DFT results

At the r2SCAN+D3(BJ) level, Pt2HfSe5Te (P3m1) (under biaxial strain of -1.6% in the (0001) plane) shows an energy relative to the unstrained cell of 5.657 meV/atom and a mean in-plane stress, positive in tension of -2.454 GPa.
At the GGA-PBEsol level, NbIr2 (I4/mmm) (remark: doubtful: the cell is unstable against strain in DFT) shows an elastic constant C11 of 246.4 GPa, an elastic constant C12 of 386.8 GPa, an elastic constant C13 of 221.1 GPa, an elastic constant C33 of 460.9 GPa and an elastic constant C44 of 93.24 GPa.
According to GGA-PBEsol, PdAuCu2 (R3m) (remark: without LO-TO splitting) has a highest zone-center phonon frequency of 254 cm⁻¹.
At the GGA-PBEsol level, RhLa2Ca2 (P4/mmm) shows a bulk modulus of 37 GPa.
According to GGA-PBEsol, Al5N2As2Sb (R3m) (remark: without LO-TO splitting) has a highest zone-center phonon frequency of 690 cm⁻¹.
According to PET-OMAD-S (machine-learned potential), TiSe2 (Pbcn) has a lowest optical phonon at the zone centre (negative if imaginary) of 65.42 cm⁻¹.
According to PBEsol+DMFT, Zn2PdTa3 (P4/mmm) has a calculated band gap of 0.00 eV.
According to SevenNet-0 (machine-learned potential), Mg2SiTe2Se2 (Fmm2) (remark: doubtful: it relaxed to a cell whose proportions differ from the given one's by over 8%) has a bulk modulus of 27 GPa.